Computed values

Ru(0001), with a full layer of H in fcc hollows, surface Ru atom (bonded to 2 H and 9 Ru; level with the adsorbate-free surface's top heavy atom; one of 2 alike) beside reacted Mo(NMe2)4 (turned into C8H25MoN4 (with H from the slab, on Ru)), coverage 0.99 per nm² | r²SCAN+rVV10 (remark: other products may be lower) | shortest bond length Ru-H: 1.84 Å | longest bond length Ru-H: 1.89 Å | shortest bond length Ru-Ru: 2.59 Å | longest bond length Ru-Ru: 2.76 Å